Computed values

At the DFT-PBEsol level, Pt<sub>5</sub>Al [P4/mmm] (remark: without LO-TO splitting) shows a highest-frequency Γ mode without LO–TO splitting of 350 1/cm. At the DFT-r2SCAN level, the (1 0 0) In<sub>4</sub>SbTe<sub>3</sub> surface [I4/mmm] (12.3 Å thick film) shows an E<sub>vac</sub> − E<sub>F</sub> of 4.50 eV. According to HSEsol, the (1 0 1) Zn<sub>2</sub>GeTe<sub>4</sub> surface [I-42m] (21.3 Å thick film) has a computed VBM–CBM gap of 1.48 eV. At the DFT-PBEsol level, O<sub>B</sub> (6-fold site) in Ru<sub>2</sub>B<sub>3</sub> [P6<sub>3</sub>/mmc] (1 out of 24) shows a DOS near E<sub>F</sub> (about ±0.4 eV) of 0.370 states/eV per atom.